Computed values

Calculations on the etch step (*Si)2(*SiH)CH + HCl(g) → (*Si)(*SiH)CH2 + *SiCl (HCl breaking the C-Si back bond; C in place of the reacting Si atom) on Si(100)-(2×1):H with one H per dimer atom (1.18 nm² slab model) with transition-state theory on RPBE//r²SCAN+rVV10 (remark: r2SCAN+rVV10 missed its lab check on barriers) yield a log10 reaction rate (s⁻¹ per free site, from gas, 1 Torr, 25 °C) of -23.7, a log10 reaction rate (s⁻¹ per free site, from gas, 1 Torr, 250 °C) of -12.3 and a log10 reaction rate (s⁻¹ per free site, from gas, 1 Torr, 600 °C) of -6.1.

Calculations on the reaction GeH4(g) → GeH3* + H* (dissociative adsorption) at the two atoms of one dimer (bare Ge and bare Ge) on otherwise H-terminated Si(001)-(2×1) (lateral cell area of 2.36 nm²) with transition-state theory on ωB97M-V//r²SCAN+rVV10 with a CCSD(T) cluster correction (remark: r2SCAN+rVV10 missed its lab check on barriers) yield a base-10 logarithm of the per-site rate (s⁻¹, per free site) of barrier crossing from the gas at 1 Torr and 400 °C of -0.2, a base-10 logarithm of the per-site rate (s⁻¹, per free site) of barrier crossing from the gas at 1 Torr and 600 °C of 0.6, a base-10 logarithm of the per-site rate (s⁻¹, per free site) of barrier crossing from the gas at 1 Torr and 800 °C of 1.1, a base-10 logarithm of the per-site rate (s⁻¹, per free site) of barrier crossing from the gas at 1 Torr and 1000 °C of 1.6, a log10[k(400 °C)/s⁻¹], starting from the adsorbed state of 7.1 and a log10[k(600 °C)/s⁻¹], starting from the adsorbed state of 8.3.